Simulation summary

crystal & symmetry & case & functional & remark & result \\
\hline
HgTlCl & P4/nmm, No. 129 & - & PBEsol & - & volume per atom 28.1 Å3/atom \\
Co$_2$AlSi$_2$(10-10) & P-3m1, No. 164 & 13.5 Å thick & v2-sregTM & - & E$_{vac}$ − E$_F$ 4.81 eV \\
AuCu4 & C2/m & neutral Au vacancy, 30-atom cell, Au-rich & HSE06 & doubtful: it includes the strain energy of another functional's geometry & E$_{form}$ 1.27 eV \\
MoIr$_3$ & P6$_3$/mmc, No. 194 & $\mathrm{Ti_{Ir}}$ defect, 1/18 substitution & PBEsol & - & substitutional energy -0.69 eV \\
AgLiCdSiSe2S2 & P1 & - & GW (G₀W₀@r2SCAN) & - & absorption edge at α = 10 μm⁻¹ 3.820 eV; reflectance R at λ = 589 nm 17.11 %; index of refraction n for 589 nm light 2.411; imaginary part of the refractive index at 589 nm 0.000; index of refraction n for 193 nm light 2.338; imaginary part of the refractive index at 193 nm 1.499 \\
HgIn$_4$P$_4$S & R3m, No. 160 & $\mathrm{As_{S}}$ defect, 1/4 substitution & r2SCAN & - & substitutional energy 1.65 eV \\
Cs$_2$Te$_3$(110) & Cmc2$_1$, No. 36 & 13.7 Å thick & r2SCAN & - & mean nearest-neighbor separation 3.199 Å; film thickness measured between the outermost atomic centers 13.11 Å; minimum interatomic distance 2.763 Å \\
PdNiCu & I4mm & (110) surface, 5.6 Å film & r2SCAN & - & E$_{vac}$ − E$_F$ 4.68 eV \\
TiWPt$_2$Si$_4$ & P2/m, No. 10 & - & PET-OMat-S (machine-learned potential) & - & volume per atom 15.0 Å3/atom \\
Ba5Co5O14 & P-3m1 & Hf substituting for Ba (6-fold site), 1 in 5 & r2SCAN+rVV10 & - & substitutional energy -2.35 eV \\
PtNi$_2$ & I4$_1$/amd, No. 141 & - & PBEsol & - & average DOS within approximately ±0.4 eV of the Fermi level 1.522 states/eV per atom; degree of spin polarisation around E$_F$ -45.21 %; maximum spin magnetic moment on a single atom 0.716 μB \\
Y$_6$C$_2$NTe$_3$ & C2/m, No. 12 & - & HSE06 & - & average DOS within approximately ±0.4 eV of the Fermi level 0.213 states/eV per atom \\
Au5Ag2Cu & I4/mmm & (100) surface, 6.0 Å film & HSE06 & doubtful: it includes the strain energy of another functional's geometry & surface energy σ 1.02 J/m2 \\
Mg$_{14}$CrGa & P-6m2, No. 187 & neutral $\mathrm{V_{Mg}}$ defect (next to 2 Ga and 10 Mg), supercell of 32 atoms & HSE06 & - & average DOS within approximately ±0.4 eV of the Fermi level 0.338 states/eV per atom; degree of spin polarisation around E$_F$ -5.85 %; maximum spin magnetic moment on a single atom 4.343 μB \\
titanium monosulfide (TiS) & P-6m2, No. 187 & - & HSE06 & - & calculated energy gap 0.00 eV \\
Mo$_4$CoGaSe$_7$S & R3m, No. 160 & - & PET-OMat-S (machine-learned potential) & - & volume per atom 20.1 Å3/atom \\
CsK$_2$At$_3$(10-10) & P-3m1, No. 164 & 18.1 Å thick & HISS & doubtful: it includes the strain energy of another functional's geometry & surface energy σ 0.23 J/m2 \\
V$_7$PbAl$_4$C$_4$ & Cm, No. 8 & large pair separation & LDA & - & average DOS within approximately ±0.4 eV of the Fermi level 0.625 states/eV per atom \\
PbSnSSe(010) & Cm, No. 8 & 12.6 Å thick & r2SCAN+SOC & doubtful: it includes the strain energy of another functional's geometry & surface energy σ 0.12 J/m2 \\
magnesium sulfate (MgSO$_4$) & I4$_1$/amd, No. 141 & (110) surface plane, 11.6 Å thick & PBEsol & - & ionization potential (IP) 7.97 eV \\
MnFe$_8$Pt$_3$ & P2/m, No. 10 & $\mathrm{Ag_{Pt}}$ defect (next to 11 Fe and 1 Mn), 1/6 substitution & PBEsol & not the ground state & average DOS within approximately ±0.4 eV of the Fermi level 1.237 states/eV per atom; degree of spin polarisation around E$_F$ -23.59 %; total magnetization of the cell 49.21 μB; maximum spin magnetic moment on a single atom 3.105 μB \\
Ru4RhAl5 & - & (110) film, about 9 Å thick ({310} on the underlying cubic axes) & rev-vdW-DF2 & - & E$_{vac}$ − E$_F$ 4.45 eV \\
CrB-type scandium monosilicide & Cmcm, No. 63 & - & vdW-DF & - & average DOS within approximately ±0.4 eV of the Fermi level 0.549 states/eV per atom \\
Ba2YSnO6 & Fm-3m & - & r2SCAN & - & average DOS within approximately ±0.4 eV of the Fermi level 0.775 states/eV per atom \\